Computed values

Q: What does r2SCAN+rVV10 give for Fe2Si3 (P4/mmm)?
A: The formation energy is -0.27 eV per atom.